{"formula": "C6ON4(10-2)", "sg": "P21/c, no. 14", "xc": "r2SCAN+rVV10", "surface energy per unit area [J/m²]": 0.14}
{"formula": "Cs2PbBr6(331)", "sg": "Fm-3m, no. 225", "xc": "r2SCAN+rVV10", "surface energy per unit area [J/m²]": 0.19}
{"formula": "Hf2Zr3N4(10-13)", "sg": "P-3m1, no. 164", "xc": "r²SCAN", "surface energy per unit area [J/m²]": 1.63}
{"formula": "In2SbS(110)", "sg": "P4/mmm, no. 123", "xc": "r2SCAN+rVV10", "surface energy per unit area [J/m²]": 0.35}